First-principles data

Compound  Method  Minimum adsorbate–surface C–Rh distance [Å]  Longest C–C bond in the adsorbed species [Å]  Adsorbate C–H bond length [Å]
Rh(100) with adsorbed CHCCHCHCC  rev-vdW-DF2  2.00  1.46  1.10